With r2SCAN+rVV10 with HSE06 band edges, we obtain for the tetragonal LaOBr(001)/cubic Ge(110) heterointerface, lattice match 3 a band offset VBM(LaOBr) − VBM(Ge) of -3.14 eV and a band offset CBM(LaOBr) − CBM(Ge) of 1.21 eV. Calculations on R-3m NaLuS2(10-14) on I-42d CuInS2(110) with r2SCAN+rVV10 yield a W_sep of 0.660 J/m^2, a minimum atom–atom distance between film and substrate of 2.36 Å and an interfacial dipole shift of -1.13 eV. With r2SCAN+rVV10, we obtain for Pm-3m MgAu(111) on I41/a BaWO4(001) a minimum atom–atom distance between film and substrate of 1.96 Å and an interfacial dipole shift of 0.548 eV. With r2SCAN+rVV10, we obtain for F-43m ZnSe(111)A on R-3m Sr2NBr(0001), fit 2 a W_sep of 0.829 J/m^2, a minimum atom–atom distance between film and substrate of 2.42 Å and an interfacial dipole shift of -0.955 eV. With r2SCAN+rVV10 with HSE06 band edges, we obtain for Pm-3m Ca3PN(110) on P3221 SiO2(01-11) a band offset VBM(Ca3PN) − VBM(SiO2) of 4.39 eV and a band offset CBM(Ca3PN) − CBM(SiO2) of -1.86 eV. Calculations on cubic HfRu(100)/orthorhombic Ag2BaSnS4(001), lattice match 3 with r2SCAN+rVV10 with HSE06 band edges (remark: this method failed a lab check: a barrier's change between two metals on one substrate) yield a Schottky barrier to the conduction band of 0.918 eV and a Schottky barrier to the valence band of 0.402 eV. With r2SCAN+rVV10 with HSE06 band edges, we obtain for the hexagonal Li3P(0001)/monoclinic BiVO4(010) heterointerface a band offset VBM(Li3P) − VBM(BiVO4) of 2.51 eV and a band offset CBM(Li3P) − CBM(BiVO4) of 0.656 eV. With r2SCAN+rVV10, we obtain for Pm-3m TiRu(111) on I4/mmm TaNi2(110) a W_sep of 5.01 J/m^2, a minimum atom–atom distance between film and substrate of 2.30 Å and a work function of TiRu minus that of TaNi2 of -0.612 eV. With r2SCAN+rVV10, we obtain for cubic ScPt(110)/hexagonal TaSi2(10-10) a W_sep of 3.28 J/m^2, a minimum atom–atom distance between film and substrate of 2.47 Å and a work function of ScPt minus that of TaSi2 of -0.137 eV. Calculations on R-3m Bi2Te3(0001) on P63/mmc LaSeF(10-12), fit 2 with r2SCAN+rVV10 yield a W_sep of 0.423 J/m^2, a minimum atom–atom distance between film and substrate of 3.19 Å and an interfacial dipole shift of 0.116 eV. Calculations on cubic AlP(100)/orthorhombic CaCl2(010) with r2SCAN+rVV10 yield a W_sep of 0.967 J/m^2, a minimum atom–atom distance between film and substrate of 2.20 Å and an interfacial dipole shift of 0.571 eV. With r2SCAN+rVV10, we obtain for cubic AuZn(110)/cubic RbHgF3(110) (remark: this method failed a lab check: work of separation) a W_sep of 1.50 J/m^2.